DFT results

crystal  space group  case  functional  remark  result  observed
WMo3S2Te6  P-6m2  I substituting for S, 1 in 6  rev-vdW-DF2  -  length of lattice vector a 3.457 Å; c-axis length 27.50 Å; average nearest-neighbor distance at the 3-coordinate dopant site 2.822 Å; volume change per atom 1.811 %  -
gray antimony (Sb)  -  (0001)-oriented surface, 14.7 Å film  PBEsol  -  WF 4.25 eV  Sb (rhombohedral, R-3m): work function 4.55 eV
Ba2CaMoO6  Fm-3m  (110) surface, 8.8 Å film  PW91  -  VBM depth below vacuum 4.88 eV  -
Ge5SiN8  I-4, tetragonal  point defect Sb(Ge) (site 2 of 2), 1 in 10  PBE  doubtful  total magnetization of the cell 0.407 Bohr magnetons; largest on-site spin moment 0.066 Bohr magnetons  -
Ni3Mo2P  P63/mmc, hexagonal  (10-10)-oriented surface, 12.2 Å film  PBEsol  -  calculated VBM–CBM gap 0.00 eV  -
La2CCl  R-3m, rhombohedral  (11-20)-oriented surface, 7.6 Å film  PBE  -  WF 1.44 eV  -
Co7Mo3Ti3  R3m, rhombohedral  -  EAM (force field)  -  incompressibility 160 GPa  -
cubic PtK2Br6  Fm-3m, cubic  (111)-oriented surface, 17.3 Å film  SCAN  -  conduction band minimum below the vacuum level 4.96 eV  -
AlCuCoTi  Pmm2, orthorhombic  -  LDA  -  average DOS within approximately ±0.2 eV of the Fermi level 0.765 states/eV per atom; mean Fermi speed 3.112 10⁵ m/s  -
Hf2S  P63/mmc  -  revPBE  -  average DOS within approximately ±0.2 eV of the Fermi level 0.434 states/eV per atom  -
Zn3Be3Se3TeS2  P31m, trigonal  -  PBEsol  -  transverse sound velocity vt of the polycrystalline aggregate 2.848 km/s; Debye temperature from elastic wave velocities 351.5 K  -
Cu2As  P4/nmm, tetragonal  (100)-oriented surface, 5.6 Å film  PBEsol  -  average DOS within approximately ±0.2 eV of the Fermi level 0.512 states/eV per atom  -
Hf2S3Se  -  neutral point defect V(S) (site 1 of 3) in a sheet, 36-atom cell  r²SCAN  -  WF 4.76 eV  -
Al2Ga3In3P8  C2, monoclinic  -  PBEsol  doubtful: it includes the strain energy of another functional's geometry  ΔHf -0.36 eV per atom  -
Cd8S4Se3Te  Pm, monoclinic  -  PBEsol  doubtful: it includes the strain energy of another functional's geometry  ΔHf -0.55 eV per atom  -
Ga2AsSb  Pmc21, orthorhombic  -  r²SCAN  -  GH 39.70 GPa; VRH Young's modulus 97.99 GPa; Poisson's ratio (Voigt–Reuss–Hill average) 0.234; theoretical Vickers hardness (Hv, empirical model) 5.994 GPa; isotropic aggregate VP 4.587 km/s; transverse sound velocity vt of the polycrystalline aggregate 2.703 km/s  -